Compound; Symmetry; Theory; Remark; ΔHf [eV per atom]
rhombohedral In5As4Sb; R3m; hybrid DFT (HSE06); -; -0.32
monoclinic Ba2LaTaO6; C2/m; SevenNet-0 (machine-learned potential); -; -3.14
tetragonal Ni2CuTi; I4/mmm; rev-vdW-DF2; -; -0.37
cubic MgTi2Ir; Fm-3m; hybrid DFT (HSE06); doubtful: it includes the strain energy of another functional's geometry; -0.42
orthorhombic Ta2HfW3; Cmmm; MACE-MPA-0 (machine-learned potential); -; 0.00
trigonal InGaAsBi; P3m1; DFT (r2SCAN); -; -0.19
tetragonal NbAuIn2; P4/mmm; DFT (r2SCAN); -; -0.14
LaYTl2Te4; P2/m; DFT (LDA); doubtful: it includes the strain energy of another functional's geometry; -1.01
rhombohedral InScO2; R-3m; DFT (LDA); -; -1.89
Cs2NaAsBrCl5; I4mm; DFT-PBEsol; -; -1.52
orthorhombic La2ScGe2; Immm; DFT (LDA); -; -0.78
In4AlGaAs4Sb2; P1; DFT-PBEsol; -; -0.18
orthorhombic Si3CSn2; Imm2; PET-OMAD-S (machine-learned potential); -; 0.45
trigonal In2GaP2As; P3m1; PET-OMAD-S (machine-learned potential); -; -0.21
tetragonal CsRbLi2Se2; P4mm; OFR2; -; -1.27
HfNbC2; P-6m2; hybrid DFT (HSE06); -; -0.64
orthorhombic CaYAgSe3; Cmcm; DFT (LDA); doubtful: it includes the strain energy of another functional's geometry; -1.47
BaCaAuAg; Amm2; DFT-PBEsol; -; -0.47
Ba2Hf3S8; C2/m; DFT-PBEsol; -; -1.80
Sn2PbSi; R3m; r2SCAN+rVV10; -; 0.22
cubic NaRbKAs; F-43m; AM05; -; -0.23
hexagonal Ti3Co2In3; P-62m; DFT (r2SCAN); -; -0.26
rhombohedral In5P2AsBi2; R3m; hybrid DFT (HSE06); -; -0.15
tetragonal MgScIrPt; P4mm; PET-MAD-S 1.6 (machine-learned potential); -; -1.00
CaLaSi2; Amm2; BLYP; -; -0.58
orthorhombic Ag2HgGeSe2Te2; Fmm2; r2SCAN+D3(BJ)-ATM; -; -0.16
tetragonal La3Au; P4/mmm; hybrid DFT (HSE06); doubtful: it includes the strain energy of another functional's geometry; -0.37
rhombohedral In7P5Sb2; R3m; DFT (LDA); doubtful: it includes the strain energy of another functional's geometry; -0.14
orthorhombic Ta3TiC4; Pmmm; SOGGA; -; -0.77
tetragonal YCrSi; P4/nmm; DFT (r2SCAN); "not the ground state; doubtful"; -0.34
Ga3Al4P6As; R3m; r2SCAN+rVV10; -; -0.62
cubic LiTaRuPb; F-43m; PET-MAD-S 1.6+D3(BJ) (machine-learned potential); -; -0.07